Computed values

Within PET-OMAD-S (machine-learned potential), a neutral Bi-on-Te antisite (BiTe) in Bi2La3Te in Immm, #71 (30-atom supercell, referenced to the pure elements) is found to have a formation energy E_f of 1.24 eV.
I at the Te position (ITe) (site 1 of 3) in Hg6SeTe5 in P2, #3 (sublattice concentration 1/10) was studied in HSE06 hybrid DFT (remark: doubtful: it includes the strain energy of another functional's geometry), where its substitutional energy equals 0.36 eV.
The (010) surface of Pb3CdSnTe5 in Cm (9.0 Å film) was studied in WC, where its valence band maximum below the vacuum level equals 4.72 eV.
Mn at the Au position (MnAu) in Au2Nb3 in I4/mmm, #139 (sublattice concentration 1/10) was studied in DFT (PBEsol), where its substitutional energy equals 1.12 eV.
A (10-10)-oriented surface of Ga3MgNi4 in R-3m, #166 (3.6-Å-thick slab) was studied in HSE06 hybrid DFT (remark: doubtful: it includes the strain energy of another functional's geometry), where its surface energy per unit area equals 1.58 J/m2.
LaRuSn in C2/m, #12 was studied in HSE06 hybrid DFT, where its electronic density of states near the Fermi level (within about 0.2 eV) equals 0.283 states/eV per atom.
Within HSE12s, SSe7TaW3 in Cm, #8 is found to have an electronic density of states near the Fermi level (within about 0.4 eV) of 0.197 states/eV per atom.
A (1 1 1)-oriented surface of Ge3Pu in Pm-3m, #221 (4.8-Å-thick slab) was studied in PBEsol+SOC (remark: not the ground state), where its largest local spin magnetic moment μ_spin equals 4.711 Bohr magnetons and its largest absolute orbital contribution to an atom's magnetic moment equals 2.124 Bohr magnetons.